We ran ωB97M-V//r²SCAN+rVV10 on the reaction O-H* + Hf(NMe2)4 → O-Hf(NMe2)3* + HNMe2 (first ligand exchange) on β-Si3N4(0001) with 6.0 OH and 6.0 NH per nm² (1.50 nm² cell) (remark: r2SCAN+rVV10 missed its lab check on barriers; no saddle was found; the barrier from the intact adsorbed state is unknown) and found that its effective energy barrier including the desorption step (largest climb from any state to any later state) is 0.46 eV.

When (cyclopentadienyl)tris(dimethylamido)hafnium adsorbed on a full inhibitor layer of acetic acid (bound by AcOH + OH* → C2H3O2* + H2O; 3.4 per nm²), less one molecule per cell, on amorphous SiO$_2$ with 4.1 OH/nm² (1.45 nm² supercell, gas pressure 10 Pa) is calculated with transition-state theory on optB88-vdW//r²SCAN+rVV10 (remark: not checked against measurements; one patch of a glass that a learned potential made; the slab has a lower form; with estimated vibrations), the log₁₀ of the equilibrium fractional surface coverage of the undissociated molecule at 250 °C, reactions excluded is -4.5.

When the P21/c monoclinic phase of HfO$_2$ with La dopants at 12.5% of cation sites and charge-neutralizing O vacancies at 3.12% of sites (on a (001) polar-phase template at 0% epitaxial strain, in its own energetically favored orientation, one Hf$_{28}$La$_4$O$_{62}$ quasirandom configuration) is calculated with LDA (remark: not checked against measurements), the shortest pseudocubic lattice parameter is 5.049 Å, the median of the three pseudocubic lattice parameters is 5.211 Å and the largest pseudocubic lattice parameter is 5.284 Å.

When a free-standing (10$\bar{1}$0) slab, 0.84 nm thick, of MoP (space group P$\bar{6}$m2, hexagonal) (thickness: 6 atomic layers, surfaces: nonequivalent, top termination: P, temperature: 300 K, current direction: [1$\bar{2}$10]) is calculated with PBEsol on rescaled r²SCAN geometries (remark: not checked against measurements), the G$_{ball}$/W is 7.95 G₀/nm, the specific ballistic conductance G$_b$/A is 0.737 ×10¹⁵ S/m², the ballistic conductance per area normalized to the bulk value is 1.17 and the relative conductivity σ/σ$_{bulk}$ (constant-τ approximation, same τ for both) is 0.668.

We ran r²SCAN+rVV10 on the reaction CH3* + H* → CH4(g) (recombinative desorption) at the two atoms of one dimer (Si-CH3 and Si-H) on otherwise H-passivated Si(001)-2×1 surface (A = 2.36 nm² per surface cell) (remark: not checked against measurements) and found that its net reaction energy to the desorbed, separated products is 2.00 eV, its ΔE(ads. products), pre-desorption reaction energy is 1.85 eV and its desorption energy of the gaseous product is 0.15 eV.

When the gas-phase ligand exchange BCl3 + AlI3 → BCl2I + AlClI2 is calculated with ωB97X-D3(BJ), the r(B–Cl) of the reacting bond in the first reactant is 1.74 Å, the Mayer bond order in reactant 1 of the B–Cl bond involved in the reaction is 1.33, the net charge on the B atom in reactant 1 by Hirshfeld partitioning is 0.16 e, the internuclear distance of the reacting Al–I bond in the second reactant is 2.43 Å, the Al–I Mayer bond order in the second reactant (reacting bond) is 1.29 and the q(Al) (Hirshfeld, second reactant) is 0.35 e.

We ran r²SCAN on r²SCAN+rVV10 geometries on one CO molecule in Si$_{32}$P$_4$O$_{74}$ supercell representing PSG with Si/P = 8 (at the bottleneck in one periodic cell, closest contact 2.58 Å between C of the gas and O of the glass, opening centred 2.24 Å from the nearest atom of the undisturbed structure) (remark: not checked against measurements; the glass is a bond-switching model; what the saddle joins is unconfirmed; the top is approximate, as no saddle converged) and found that its E$_{TS}$ − E$_{gas}$ for permeation (TS: highest point of the easiest path through the glass, gas: free-gas reference state) is 0.98 eV and its diffusion energy barrier ΔE$_{diff}$ (top of the easiest pathway through the glass, with the lowest-energy site as zero) is 1.01 eV.

When Ge in place of one Ti atom 4.0 Å below the Al-terminated Al3Ti(110) surface (Ge relaxes off the site) is calculated with rev-vdW-DF2 (remark: this method missed its lab check on pure metals), the reaction energy ΔE for host + Ge(s) → Ge-substituted host + Ti(s) is 1.93 eV.

We ran DLPNO-CCSD(T)/CBS//B3LYP-D4 plus ωB97M-V/SMD solvation on acid hydrolysis of the Si–N bond in the silicon nitride cluster model Si(NHSiH$_3$)$_2$F-NHSiH$_3$ by H$_3$O⁺ in aqueous solution (explicit solvation by 3 further H2O, 1 mol dm⁻³ etchant, by an associative mechanism) (remark: this method missed its lab check; ωB97M-V's Si-N barriers are far below those from measured etch rates) and found that its effective activation Gibbs energy at 25 °C (maximum rise above the lowest preceding minimum, reactants included) is 47.8 kJ mol⁻¹ and its log10 of the reaction rate per bond in 1/s from the Eyring equation at 25 °C with 1 M etchant is 4.4.

We ran r²SCAN+rVV10 on a surface Ru atom (bonded to 9 Ru, and to 2 C of the adsorbate; 1.1 Å below the adsorbate-free surface's top heavy atom) beside intact adsorbed C2H4 on Ru(0001) surface with a 1/4 ML p(2×2) oxygen adlayer in hcp hollow sites (coverage = 0.99/nm2) and found that its shortest Ru–Ru bond is 2.66 Å, its max. Ru-Ru bond distance is 2.72 Å and its Ru(surface)-C(adsorbate) bond distance is 2.27 Å.

When an In atom (bonded to 5 O at 2.08 to 2.31 Å) in underdense amorphous InGaZnO$_4$ of density 4.75 g/cm³ (defect-free quenched configuration #1) is calculated with r2SCAN (remark: such values missed their lab check, which had only other elements; a learned potential made the glass), the ¹¹⁵In quadrupolar coupling constant C_Q is -182 MHz and the η$_Q$ is 0.13.

We ran rev-vdW-DF2 on a single B-for-Al substitution in the surface plane of CoAl(110) with mixed Al/Co termination (remark: this method missed its lab check on pure metals) and found that its E$_{form}$(B_Al) with respect to BH$_3$(g) − 3/2 H$_2$(g) and solid Al is 0.63 eV and its energy of the impurity at this site relative to the same kind of site 4.1 Å deep (negative means more stable here) is -0.15 eV.